Calculated properties

| crystal | theory | remark | result |
|---|---|---|---|
| the gas-phase reaction Al(NMe2)2(OH) → Al(NMe2)(OH) + NMe2 | PBE0-D3(BJ) | not checked against measurements | bond dissociation enthalpy (BDE) at 298 K 355.5 kJ mol⁻¹; ΔS(298 K, 1 bar) for the reaction 187 J/(mol K) |
| gas-phase reaction SnCl4(PH3) → SnCl4 + PH3 | ωB97M(2)//PBE0-D3(BJ) | not checked against measurements | bond dissociation enthalpy (BDE) at 298 K 6.6 kJ mol⁻¹ |
| gas-phase reaction MoO(NEt2)4 → MoO(NEt2)3 + NEt2 | ωB97M-V//PBE0-D3(BJ) | not checked against measurements | bond dissociation enthalpy (BDE) at 298 K 128.2 kJ mol⁻¹; G(products) − G(reactants) at 298 K and 1 bar 53 kJ mol⁻¹; G(products) − G(reactants) at 500 K and 1 bar 4 kJ mol⁻¹; G(products) − G(reactants) at 700 K and 1 bar -43 kJ mol⁻¹ |
| gas-phase reaction ZrEt(NMe2)3 → Zr(NMe2)3 + Et | ωB97M-V//PBE0-D3(BJ) | not checked against measurements | bond dissociation enthalpy (BDE) at 298 K 288.3 kJ mol⁻¹; G(products) − G(reactants) at 298 K and 1 bar 235 kJ mol⁻¹; G(products) − G(reactants) at 500 K and 1 bar 198 kJ mol⁻¹; G(products) − G(reactants) at 700 K and 1 bar 161 kJ mol⁻¹ |
| gas-phase reaction LaCp3(AsH3) → LaCp3 + AsH3 | CCSD(T)//PBE0-D3(BJ) | not checked against measurements | bond dissociation enthalpy (BDE) at 298 K 44.4 kJ mol⁻¹ |
| gas-phase reaction Co(CO)2(NO)(N2) → Co(CO)2(NO) + N2 | ωB97M-V//PBE0-D3(BJ) | this method missed its lab check; the functionals disagree widely; spin-contaminated | bond dissociation enthalpy (BDE) at 298 K 42.8 kJ mol⁻¹; G(products) − G(reactants) at 298 K and 1 bar 0.0 kJ mol⁻¹; G(products) − G(reactants) at 500 K and 1 bar -30 kJ mol⁻¹; G(products) − G(reactants) at 700 K and 1 bar -59 kJ mol⁻¹ |
| gas-phase reaction Hf(NEtMe)(OMe)3 → Hf(NEtMe)(OMe)2 + OMe | r2SCAN-D4//PBE0-D3(BJ) | not checked against measurements | bond dissociation enthalpy (BDE) at 298 K 459.2 kJ mol⁻¹ |
| gas-phase reaction MoCl5(CO) → MoCl5 + CO | ωB97M(2)//PBE0-D3(BJ) | this method missed its lab check | bond dissociation enthalpy (BDE) at 298 K 30.9 kJ mol⁻¹ |
| gas-phase reaction TiF(NMe2)3 → TiF(NMe2)2 + NMe2 | r2SCAN-D4//PBE0-D3(BJ) | not checked against measurements | bond dissociation enthalpy (BDE) at 298 K 321.5 kJ mol⁻¹ |
| the gas-phase reaction B(SiH3)3 → B(SiH3)2 + SiH3 | r2SCAN-D4//PBE0-D3(BJ) | not checked against measurements | bond dissociation enthalpy (BDE) at 298 K 318.0 kJ mol⁻¹ |
| gas-phase reaction MnF3 → MnF2 + F | ωB97M-V//PBE0-D3(BJ) | - | bond dissociation enthalpy (BDE) at 298 K 308.7 kJ mol⁻¹; G(products) − G(reactants) at 298 K and 1 bar 274 kJ mol⁻¹; G(products) − G(reactants) at 500 K and 1 bar 251 kJ mol⁻¹; G(products) − G(reactants) at 700 K and 1 bar 228 kJ mol⁻¹ |
| gas-phase reaction B(OtBu)3 → B(OtBu)2 + OtBu | r2SCAN-D4//PBE0-D3(BJ) | not checked against measurements | bond dissociation enthalpy (BDE) at 298 K 518.0 kJ mol⁻¹ |